Computed values

[MACE-MPA-0 (machine-learned potential)] PbCdSSe (space group Cm): formation energy = -0.5 eV per atom
[r2SCAN+rVV10] Al2BN2Sb (space group P3m1): formation energy = -0.6 eV per atom
[r²SCAN] LaPdPb (space group P-6m2): formation energy = -0.8 eV per atom
[PBEsol+D3(BJ)] AgZnSeH (space group R-3m): formation energy = 0.0 eV per atom